Calculated properties

SiF/W(110)
functional: rev-vdW-DF2
smallest bond length between Si of the adsorbate and W of the surface: 2.46 angstrom
F–Si bond distance in the adsorbate: 1.61 angstrom